{"compound": "CaLa3In12", "space_group": "P4/mmm", "method": "DFT (r2SCAN)", "volume-normalised absorption cross-section of a small spherical particle in water over 400–700 nm [μm²/μm³]": 16, "volume-normalised absorption cross-section of a small spherical particle in water over 700–1350 nm [μm²/μm³]": 2.9}
{"compound": "La6PdAg5 intermetallic", "space_group": "Cmmm, orthorhombic", "method": "DFT (r2SCAN)", "volume-normalised absorption cross-section of a small spherical particle in water over 400–700 nm [μm²/μm³]": 26, "volume-normalised absorption cross-section of a small spherical particle in water over 700–1350 nm [μm²/μm³]": 8.3}